Calculated properties

We ran TASK on RbCsZn2As2 [P-3m1] and found that its harmonic average of the effective mass of holes over crystal directions is 0.177 m_0.